| compound | case | method | remark | result |
|---|---|---|---|---|
| amorphous SiO2 with 4.1 OH per nm² | O atom (in a molecule with no bond to the surface; bonded to C and Si; accepting an H bond from O) of intact adsorbed (3-aminopropyl)triethoxysilane, coverage 0.69 per nm² | r2SCAN ΔSCF on r2SCAN+rVV10 geometries | its lab check passed, but had no case like this; one small patch, and a learned potential made the glass; the surface is metastable, as it has a lower form | O 1s core-electron binding energy (CEBE) from the adsorbate-free substrate's vacuum level on a scale anchored to one measured line 538.32 eV; E_B(O 1s) − E_B(substrate O 1s) 0.12 eV; initial-state contribution to the substrate-referenced oxygen 1s binding-energy shift 0.24 eV; O 1s final-state shift vs. the substrate line -0.12 eV |
| clean (1̄11) face of HfO₂ in the monoclinic phase | surface O atom (bonded to 3 Hf, and to Hf of the adsorbate; 0.4 Å below the adsorbate-free surface's top heavy atom) beside intact adsorbed Hf(NEtMe)4, surface concentration Γ = 0.76 nm⁻² | HSE06 ΔSCF on r2SCAN+rVV10 geometries | its lab check passed, but had no case like this | O 1s core-electron binding energy (CEBE) from the adsorbate-free substrate's vacuum level on a scale anchored to one measured line 535.25 eV; E_B(O 1s) − E_B(substrate O 1s) -0.24 eV |
| amorphous Al2O3 with 7.2 OH per nm² | surface O atom (bonded to 3 Al; accepting an H bond from O; 2.9 Å below the adsorbate-free surface's top heavy atom) beside intact adsorbed SiCl2, coverage 0.90 per nm² | PBEsol ΔSCF on r2SCAN+rVV10 geometries | its lab check passed, but had no case like this; one small patch, and a learned potential made the glass; the surface is metastable, as it has a lower form; at best metastable, as a reacted form is lower; a bond of the surface opens | O 1s core-electron binding energy (CEBE) from the adsorbate-free substrate's vacuum level on a scale anchored to one measured line 535.99 eV; E_B(O 1s) − E_B(substrate O 1s) -0.05 eV |